## Na2TaNbO6 (Fm-3m)
PBE results
V/N: 12.6 A^3/atom

## rhombohedral BiSbTe3 (R3m, #160), -3% [11-20] uniaxial strain
PBE+D3(BJ) results
V/N: 32.1 A^3/atom